DFT results

trigonal PbCdTe2 in P3m1 was studied in rSCAN (remark: doubtful), where its hole mass (harmonic mean over directions) equals 0.484 m_e. trigonal TiZrS4 in P3m1 (+1.5% uniaxial strain along [11-20]) was studied in PBE+D3(BJ), where its lowest optical phonon at the zone centre (negative if imaginary) equals -33.43 cm⁻¹.